{"formula": "triclinic Au₅In₆Sb₄", "sg": "P1, triclinic", "case": "neutral In(Au) (site 4 of 5), 30 atoms per supercell, pure elements as reference", "xc": "PBEsol", "formation enthalpy [eV]": 0.87}